Calculated properties

[transition-state theory on r2SCAN+rVV10 with PBEsol's prefactor] a single Cu adatom at a close-packed step, with Co in every second site of its edge, of Cu(100) (remark: this method missed its lab check on barriers; the added element's arrangement is assumed): hop-over (roll-over) step-descent rate per path at 25 °C = 0.0047 s⁻¹, hop-over (roll-over) step-descent rate per path at 100 °C = 4.7 s⁻¹, hop-over (roll-over) step-descent rate per path at 250 °C = 12000 s⁻¹, hop-over (roll-over) step-descent rate per path at 400 °C = 970000 s⁻¹